Simulation summary

Calculations on the manganese chromium tin oxide Mn₃Cr₃Sn₂O₁₆ (space group Cm, #8) with r2SCAN+U yield an unsigned on-site spin magnetic moment (Mn, w/ SOC) of 2.67 Bohr magnetons, an unsigned on-site spin magnetic moment (Cr, w/ SOC) of 1.75 Bohr magnetons and a net μ_spin (SOC) of 15.00 μB per formula unit.
Calculations on MnPt14Ga (space group Amm2) with r2SCAN yield an unsigned on-site spin magnetic moment (Mn, w/ SOC) of 4.01 Bohr magnetons.